r2SCAN meta-GGA run on AgZn2InS4 in I-42m finished: bulk modulus B = 69 GPa
r2SCAN+U run on Ni₃Sb₄O₆F₆ in I4̄3m, cubic finished: bulk modulus B = 84 GPa
r2SCAN meta-GGA run on Ta₁₄NbAl in Cmmm, orthorhombic finished: bulk modulus B = 195 GPa
r2SCAN+rVV10 run on Ba7As3 in P63mc finished: bulk modulus B = 20 GPa